r²SCAN run on gallium(III) nitride (P6₃mc), Li_i at the ⟨c⟩ screw threading dislocation core, screw dislocation, b = [0001], line parallel to b, lowest-energy core configuration found, 1 defect per 10.4 Å of dislocation length finished: nearest-neighbour distance of Li in the bulk, charge state +1 = 1.95 Å, q_Löwdin(Li), bulk, defect charge +1 = 0.83 e
r²SCAN run on additional lithium atom in the amorphous Zn₂SiO₄ matrix, charge state q = +1, lowest-energy site per supercell, averaged over supercells (remark: this method missed its lab check; a learned potential made the glass) finished: distance between Li and the closest atom = 1.89 Å